First-principles data

r²SCAN+U run on Li2MnO2F (P-1) finished: calculated least direct gap = 1.98 eV
DFT (r2SCAN) run on ScZr5P6 (C2/m) finished: absorption of a small sphere in water (400 to 700 nm) = 18 μm²/μm³, absorption of a small sphere in water (700 to 1350 nm) = 11 μm²/μm³